Calculated properties

crystal	symmetry	case	functional	remark	WF [eV]
(11-20) BaNiSn<sub>2</sub> surface	#166	4.3 Å slab	r2SCAN+rVV10	-	3.3
(311) Pt<sub>3</sub>Al surface	#221	7.0 Å slab	r²SCAN	-	5.1
(100) PtNi<sub>2</sub>Cu<sub>5</sub> surface	#139	3.6 Å slab	HSE	doubtful	4.6
(101) Ta<sub>4</sub>Nb<sub>5</sub>Rh surface	#123	9.6 Å slab	HISS	-	3.6
(100) CaScSe<sub>2</sub> surface	#129	9.9 Å slab	GGA-PBEsol	-	2.8
Sc2PtPd	Fm-3m	(110) surface, 13.8 Å film	vdW-DF-cx	-	3.7
NbW	-	slab cut parallel to the (010) plane, approximately 11 Å thick, {100} in cubic notation, with rhenium replacing the outermost tungsten	HSE	-	3.8
(0001) Ti<sub>3</sub>W<sub>4</sub> surface	#166	6.3 Å slab	r²SCAN	-	4.4
MoVS<sub>3</sub>Se	#8	free-standing 2D crystal, number of layers: 1	rVV10	doubtful	6.0
Cr3N2	-	(0001) film, about 7 Å thick	HSE	-	5.7
(010) Zr<sub>2</sub>Ta<sub>3</sub>Si<sub>4</sub> surface	#14	10.2 Å slab	r²SCAN	-	3.6
(001) TiPd<sub>4</sub> surface	#87	5.8 Å slab	mBEEF	-	4.4
(001) Ni<sub>4</sub>InSn<sub>6</sub> surface	#121	14.1 Å slab	DFT-LDA	-	4.7
BaSrCdPBi	Cmc21	(010) surface, 17.0 Å film	rMS-RPBEl	-	2.0
(10-10) ZrRhGa surface	#189	12.5 Å slab	vdW-DF2	-	4.3
(11-20) LaIrAs<sub>2</sub> surface	#166	6.1 Å slab	r2SCAN+SOC	-	3.6
ScZrZn2	Fm-3m	(110) surface, 7.0 Å film	HSE	-	4.1
YFeIrSi2	I-4m2	(100) surface, 8.0 Å film	GGA-PBEsol	-	4.4
Co2PtNi3Al6	P2/m	(100) surface, 6.1 Å film	AM05	-	4.7
(110) Mg<sub>2</sub>NbIr surface	#216	9.0 Å slab	r²SCAN	-	4.0
(001) Pd<sub>5</sub>Se<sub>2</sub> surface	#15	10.9 Å slab	mBEEF	-	5.1
(311) L12 TaIr<sub>3</sub> surface	-	4.7 Å slab	HSE	-	4.9
CoPt5	P-62m	(10-10) surface, 16.4 Å film	GGA-PBEsol	-	5.3
(10-10) Ca<sub>2</sub>HfIr<sub>3</sub> surface	#194	9.8 Å slab	vdW-DF-C09	-	2.6